DFT results

α-cristobalite SiO<sub>2</sub>(101) surface with 2.4 trimethylsiloxy and 2.4 OH groups per nm², band of the rock of CH3 bonded to Si (mixed with the antisymmetric Si-C stretch of CH3 bonded to Si; motion of the slab's own bonds; the 2nd highest in wavenumber of 3 such; 5 modes per cell) at the reacting site after the step O-H* + HfCl4 → O-HfCl3* + HCl, 1.6 nm² cell by PBEsol (remark: such values missed their lab check in r2SCAN+rVV10; one of several forms of this termination; the product may have lower forms; less sure, as it couples to atoms that were held) => intensity-weighted band center in the harmonic approximation 769 cm⁻¹
zinc-blende GaSb (space group F-43m), Be–Ga complex (Be<sub>Ga</sub>–Ga<sub>Sb</sub>), charge -1, C3v symmetry, further mode above the host's phonon bands: the highest of 2, largest on a Ga with 3 Ga as neighbours by r2SCAN => ω<sub>harm</sub> 269 cm⁻¹